Simulation summary

DFT-r2SCAN predicts that the (112) surface of UPtGa5 (P4/mmm) (ending in 2 Ga over UPtGa) has a surface energy σ of 1.16 J/m^2.
DFT-r2SCAN predicts that a (011)-oriented surface of BaZn₂B₂O₆ (P2₁2₁2₁) (Zn-terminated, with BO₄ beneath) has a surface energy σ of 1.11 J/m^2.
DFT-r2SCAN gives a (101)-oriented surface of CsTaP₂O₈ (C2/m) (O-terminated, with O and 2 O beneath) a surface energy σ of 0.65 J/m^2.
r2SCAN+rVV10 predicts that a (0001)-oriented surface of BaO (P6₃/mmc) (BaO-terminated, with BaO beneath) has a surface energy σ of 0.44 J/m^2.
DFT-r2SCAN gives a (100)-oriented surface of kyawthuite (BiSbO₄) (C2/c) (terminated by half a plane of Bi, with O beneath) a surface energy σ of 0.75 J/m^2.
DFT-r2SCAN gives a (001)-oriented surface of CsUO₅SeCl (P2₁/c) (O-terminated, with Cs beneath) a surface energy σ of 0.12 J/m^2.
DFT-r2SCAN predicts that a (001)-oriented surface of PtMgLaGe₂ (I4̄m2) (terminated by half a plane of La, with Ge beneath) has a surface energy σ of 1.35 J/m^2.
DFT-r2SCAN predicts that a (210)-oriented surface of ordered Ga₀.₇₅Al₀.₂₅P (P4̄3m) (terminated by half a plane of GaAl, with 2 P beneath) has a surface energy σ of 1.27 J/m^2.